Computed values

- Rh2NbGa (I4/mmm): r²SCAN theoretical density 10.40 g/cc, energy relative to competing phases -33 meV/atom, cohesive energy 5.73 eV/atom, DOS at E_F 0.35 per eV per atom
- K2NiF4-type Ca2GeO4 (I4/mmm), Ga on Ge's site: the study of a defect (r2SCAN, against HSE06's band edges, with one trapped carrier's self-interaction removed) defect formation energy (DFE) with E_F at the center of the band gap, under defect-favoring growth conditions -0.64 eV
- K2AuP (Cmcm): r²SCAN elastic shear modulus 11 GPa, Young's modulus E 30 GPa
- Ti3Ga4 (I4/mmm), (112) slab: r²SCAN (remark: on (112), next to Ti) energy barrier for CH4 dissociation from the molecularly adsorbed state (r²SCAN) 0.85 eV, dissociative adsorption barrier of gas-phase CH4 (r2SCAN) 0.641 eV, r²SCAN co-adsorption energy of adjacent CH4 fragments -0.73 eV, TS energy for CH4 bond scission calculated with the r2SCAN meta-GGA 0.64 eV